Calculated properties

amorphous In-Zn oxide (In:Zn = 5:1), O atom (bonded to 3 In; 3.79 Å from the defect) at an O vacancy holding one H (charge -1; as H on metal; the missing O was bonded to 3 In; nearest metals In at 1.9 Å, In at 2.0 Å, In at 2.4 Å, In at 2.7 Å and Zn at 4.0 Å)
functional: DFT-r2SCAN
remark: not checked against measurements; a learned potential made the glass; the structure isn't a minimum in HSE06; it may ionize in a larger cell; metals trap two of the electrons, and in HSE06 such forms are almost never as stable as charge +1; without the cell's charged background, about 0.2 eV higher per unit of positive charge; with the core hole its sign may differ
initial-state ΔBE(O 1s) vs. the O mean in the defect-free film: -0.56 eV
initial-state O 1s core-level shift (CLS) from the same atom's binding energy in the pristine structure: -0.19 eV

Si(100)-(2×1), with one F on each dimer atom, etch step (*Si)2(*SiF)GeF + F2(g) → (*Si)2GeF2 + *SiF2 (F2 breaking the Ge-Si dimer bond; Ge in place of the reacting Si atom), 1.18 nm² cell
functional: r2SCAN+rVV10
remark: not checked against measurements
reaction energy relative to the separated reactants: -7.67 eV

amorphous In-Ga-Zn oxide (In:Ga:Zn = 2:1:3), O atom (bonded to 2 Ga and 1 Zn; 3.14 Å from the defect) at interstitial H (charge +1; as a hydroxyl; nearest metals Zn at 2.3 Å, In at 2.3 Å, Zn at 2.4 Å, Ga at 2.7 Å and Zn at 3.0 Å)
functional: HSE06 on r2SCAN geometries
remark: such values missed their lab check; a learned potential made the glass
C_Q (e²qQ/h) of ¹⁷O: 4.73 MHz

4H-CSi (space group P63mc, no. 186), N–H defect pair (N_i–H_i), 4H polytype, charge 0, Cs symmetry, local vibrational mode: the highest of 8, mainly a stretch of C-H
functional: HSE06 at r2SCAN's lattice
harmonic wavenumber ν̃: 2973 cm^-1

oxygen vacancy (V_O) close to the interface between amorphous Al2O3 and amorphous InGaZnO4, 1.4 Å into the amorphous Al2O3 from interface 2, total charge +1, reaction: H in the O vacancy → the vacancy + H on a nearby anion
functional: HSE06 + transition-state theory with a kT/h prefactor
remark: one path at one site in one model; may include a change elsewhere in the stack; more than one step, with one saddle converged; not checked against measurements
log10(k_f/s⁻¹) with zero-point energy correction at 125 °C: -15.1
log10(k_f/s⁻¹) with zero-point energy correction at 400 °C: -3.4

reaction SiN(CH3)2* + H* → HN(CH3)2* + Si* on Si-terminated C54-TiSi2(111)
functional: optB88-vdW//rev-vdW-DF2
remark: not checked against measurements; the surface itself rearranges
reaction energy E_rxn, non-interacting separate adsorbates: 0.02 eV

isolated Co⁰–Zr⁰ atom pair, projectile: Co, target: Zr at rest, energy: lab frame, scattering: classical, potential: repulsive part, state: lowest found
functional: scalar-relativistic r2SCAN
remark: not checked against measurements
nuclear stopping cross-section S_n(E) at E = 165 eV: 278 eV Å²
nuclear stopping cross-section S_n(E) at E = 494 eV: 547 eV Å²
nuclear stopping cross-section S_n(E) at E = 1646 eV: 1060 eV Å²
nuclear stopping cross-section S_n(E) at E = 4938 eV: 1670 eV Å²

TiN(100) (clean surface), reaction Ru(tmm)(CO)3 → Ru(tmm)(CO)2* + CO* (Ru(tmm)(CO)3 = tricarbonyl(trimethylenemethane)ruthenium) at a full inhibitor layer of pyridine (bound by pyridine → C5H4N* + ½ H2; 4.5 per nm²), less one molecule per cell,, 1.78 nm² periodic slab model
functional: r2SCAN+rVV10
Bader charge on the reacting Ti atom in the transition state: 1.86 e
Bader charge on the reacting Ru atom in the transition state: 0.85 e
Bader charge on the reacting C atom in the transition state: 1.15 e

tetragonal (P42/nmc) ZrO2 with Ti on 6.25% of the cation sites, clamped to the polar phase's (001) plane at -1% biaxial strain, in its own lowest orientation, one quasi-random Zr30Ti2O64 cell
functional: HSE06 on r2SCAN+rVV10 geometries
remark: not checked against measurements
calculated energy band gap (counting any defect levels): 5.14 eV

Cu-for-Se substitution in a freestanding 2H-phase MoSe2 monolayer
functional: DFT-HSE06
remark: not checked against measurements
formation energy when neutral (from fcc Cu and solid Se): 3.22 eV

the aqueous conversion of [Sn(HO2)(OH)3(H2O)2] (octahedral, singlet, ligand bound by 1 O, protonated at O) to [Sn(HO2)(OH)3(H2O)] (trigonal bipyramidal, singlet, ligand bound by 1 O, protonated at O), balanced by liquid water; ligand, in any protonation state: peroxide
functional: ωB97M-V/SMD//B3LYP-D4 with no outer waters
remark: not checked against measurements
standard Gibbs energy difference (products − reactants) at 25 °C: 9.4 kJ mol⁻¹

In-Zn-O in the amorphous phase (In:Zn at. ratio 1:3), interstitial H (charge 0; as H on metal; nearest metals Zn at 1.9 Å, Zn at 2.2 Å, Zn at 2.7 Å, Zn at 2.7 Å and Zn at 2.9 Å)
functional: DFT-r2SCAN
remark: not checked against measurements; a learned potential made the glass; this form is never the stable one in HSE06
standard deviation of the complete electron paramagnetic resonance line shape from hyperfine coupling to indium, gallium and hydrogen nuclei: 20.0 mT
square root of the second central moment of the full EPR spectrum due to In, Ga and H hyperfine interactions without the nucleus contributing most: 5.9 mT
unpaired-spin participation ratio relative to the cell size (about 150 atoms): 0.031

one Cl atom on free-standing graphene with a six-atom hole (one ring) whose 6 rim atoms each carry one H
functional: transition-state theory on rev-vdW-DF2 on r2SCAN+rVV10 geometries
remark: not checked against measurements; rough, by a factor of ten or more; no tunnelling
common logarithm of the rate per second of passage over the barrier through the sheet, from where it lands, at 25 °C: -14.4
common logarithm of the rate per second of passage over the barrier through the sheet, from where it lands, at 400 °C: 0.2

CaNi2Si (space group P63/mmc, no. 194), monocrystalline with (10-11) top facet, current flow in the plane of that facet and normal to [-12-10], zero surface specularity
functional: r2SCAN + a Boltzmann size-effect model
remark: not checked against measurements; its bulk resistivity comes from a calculation that missed its lab check
resistivity at 295 K for a film thickness of 5 nm: 81.4 μΩ-cm
resistivity at 295 K for a film thickness of 10 nm: 59.5 μΩ-cm
resistivity at 295 K for a film thickness of 20 nm: 47.6 μΩ-cm

dissociation of gaseous Ag(C2H4) into Ag and C2H4
functional: CCSD(T)//ωB97X-D3(BJ)
remark: not checked against measurements
D_0: 0.09 eV

Ta(NMe2)5 adsorbed on bare RuAl(110), coverage 1.00 per nm², intact
functional: r2SCAN+rVV10
remark: at best metastable, as a reacted form is lower in r2SCAN+rVV10
shortest bond length between an Ta atom of the adsorbate and an Al atom of the surface: 3.17 angstrom
shortest bond length between an C atom of the adsorbate and an Ru atom of the surface: 2.55 angstrom
shortest bond length between an N atom of the adsorbate and an Ru atom of the surface: 2.19 angstrom
shortest bond length between an H atom of the adsorbate and an Ru atom of the surface: 1.96 angstrom
largest change in tantalum-nitrogen bond length on adsorption: 0.214 angstrom
largest change in carbon-hydrogen bond length on adsorption: 0.036 angstrom

cleavage of the Ga(NH3)–Cl bond in gas-phase GaCl(NH3)
functional: CCSD(T)//ωB97X-D3(BJ)
remark: not checked against measurements
D_0: 4.76 eV

gas-phase reaction Zr(NHEt)(NMe2)3 → ZrH(NMe2)3 + HN=CHMe
functional: transition-state theory on ωB97M(2)//PBE0-D3(BJ)
remark: not checked against measurements; the saddle lies below the separated products
log10 of the high-pressure-limit rate constant in s⁻¹ at 200 °C: -5.6
log10 of the high-pressure-limit rate constant in s⁻¹ at 300 °C: -2.4
log10 of the high-pressure-limit rate constant in s⁻¹ at 400 °C: -0.1

gas-phase oxidative addition MoCp(CO)(NO) + CH3OH → MoH(CH3O)Cp(CO)(NO)
functional: transition-state theory with Eckart tunneling on ωB97M-V//ωB97X-D3(BJ) (ωB97X-V for some structures)
remark: this method missed its lab check on rates; may be far slower at low pressure
log₁₀ of the rate coefficient in cm³ molecule⁻¹ s⁻¹ at 100 °C in the high-pressure limit: -15.5
log₁₀ of the rate coefficient in cm³ molecule⁻¹ s⁻¹ at 200 °C in the high-pressure limit: -15.4
log₁₀ of the rate coefficient in cm³ molecule⁻¹ s⁻¹ at 300 °C in the high-pressure limit: -15.3
log₁₀ of the rate coefficient in cm³ molecule⁻¹ s⁻¹ at 400 °C in the high-pressure limit: -15.2

Q³ α-cristobalite SiO2(101) surface (4.9 SiOH nm⁻²), band of the bend of OH bonded to Si (mixed with the motion of the slab's own bonds; the lower in wavenumber of 2 such; one mode per cell) at the reacting site after the step O-H* + SiH2I2 → O-SiH2I* + HI, slab model with a cell area of 1.6 nm²
functional: r2SCAN+rVV10
remark: the product may have lower forms; less sure, as it couples to atoms that were held
contribution of the assigned motion to the band: 52 %

amorphous In-Ga-Zn oxide (In:Ga:Zn = 1:2:1), In atom (neighbours O at 2.08, 2.14, 2.19, 2.21 and 2.35 Å; nearest metal Ga at 2.98 Å; 2.35 Å from the defect) at an O vacancy (charge +1; the missing O was bonded to 1 In, 2 Ga and 1 Zn; nearest metals Ga at 1.9 Å, Zn at 2.0 Å, In at 2.3 Å, Ga at 2.5 Å and Ga at 3.1 Å)
functional: DFT-r2SCAN
remark: a learned potential made the glass; this form is never the stable one in HSE06
s-projected atomic spin population (PAW sphere): 0.015 electrons
p component of the local spin magnetization in the PAW sphere: 0.012 electrons
atomic d spin population ρ_d within the PAW radius: 0.004 electrons

amorphous InGaZnO4, Ga atom (bonded to 4 O; to 5 O without the defect; 2.19 Å from the defect) at an O vacancy (charge +2; the missing O was bonded to 2 In, 1 Ga and 1 Zn; nearest metals Ga at 2.2 Å, Zn at 2.4 Å, In at 2.4 Å, In at 3.0 Å and Zn at 3.4 Å)
functional: DFT-r2SCAN
remark: such values missed their lab check; a learned potential made the glass
gallium-71 quadrupolar coupling C_Q: 26.0 MHz
EFG asymmetry parameter η: 0.28

amorphous HfO2 with 6.7 OH/nm², HfI4 adsorbed, 1.19 nm² periodic slab model
functional: r2SCAN+rVV10
remark: not checked against measurements; one patch of a glass that a learned potential made
molecular E_ads, negative for exothermic adsorption: -2.93 eV

beta-Ga2O3 (space group C2/m, no. 12), C incorporated on the O sublattice, charge -2, at a 4-fold site of O, Cs symmetry, local vibrational mode: the only one, mainly a stretch of Ga-C
functional: DFT-r2SCAN
remark: its lab check passed, but had no case like this
harmonic isotopic shift Δν relative to ¹²C on ¹³C labeling of the defect's C atom: -31.8 cm^-1

VSi2 (space group P6222), (20-21) surface, outer planes as cut: VSi2/V/Si2/Si at depths of 0.0/0.6/0.7/1.2 Å
functional: optB88-vdW//rev-vdW-DF2
remark: not checked against measurements
surface energy γ: 2.29 J/m^2

bare (111)-oriented copper surface, intact adsorbed PH3, areal coverage of 1.14 per square nanometer
functional: r2SCAN on r2SCAN+rVV10 geometries
Φ_(surface+adsorbate): 4.04 eV

In3Rh2Ti3 (space group P-62m, no. 189), r²SCAN geometry
functional: LAK
v_F (Fermi-surface average): 3.36 ×10⁵ m/s

surface Si vacancy on L1_2-Ni3Si(110) with Ni/Si termination, without reconstruction, thermodynamically most stable termination
functional: RPBE
remark: not checked against measurements; uses lower magnetic states in which it wasn't relaxed
effective formation energy (stoichiometric bulk reference, 300 °C): 0.77 eV

gas-phase dissociation AlMe(OiPr) → AlMe + OiPr
functional: ωB97M-V//ωB97X-D3(BJ)
remark: not checked against measurements
D_0: 3.27 eV

adsorbed Ir cluster of size n = 3 on Pt(111), lowest-lying isomer found, unreacted with the support
functional: RPBE
remark: the same calculation in r2SCAN+rVV10 missed its lab check
binding energy per atom relative to isolated adatoms (positive = bound): 0.68 eV
detachment energy of one atom to an isolated adatom: 1.17 eV
formation energy per atom relative to the bulk metal: 1.54 eV
average binding energy per atom of the supported cluster, free-atom reference (positive = bound): 4.99 eV

surface reaction CH3CH2NHCH3* → CH3CHNHCH3* + H* on the Ni-terminated δ-Ni2Si(100) surface (axes b < a < c)
functional: harmonic transition-state theory on rev-vdW-DF2
remark: this method missed its lab check on barriers
log10 of the forward rate constant in s⁻¹ at 200 °C: 2.8
log10 of the forward rate constant in s⁻¹ at 300 °C: 4.6
log10 of the forward rate constant in s⁻¹ at 400 °C: 5.8
log10 of the reverse rate constant in s⁻¹ at 300 °C, per site at unit coverages: 8.0
log10 of the reaction probability per gas-surface collision at 300 °C: -0.1

second intermediate in the cleavage of the Ge–Si bond of the SiGe cluster model Ge(SiH3)(OH)2-SiH3 by NH2O⁻ in aqueous solution, 3 further explicit waters, etchant at 1 mol/L, associative path; at this point: with the bond broken and a new group on the center
functional: B3LYP-D4/C-PCM
d(Ge–Si) for the bond to the leaving group: 4.037 angstrom